ordered Hf0.25Zr0.25Ti0.5Ge0.5Si1.5 [C2, No. 5]; MS2 (remark: doubtful: it includes the strain energy of another functional's geometry); ΔH_mix relative to HfTiGeSi3 (C2) and ZrTiGeSi3 (C2) 0.172 meV/atom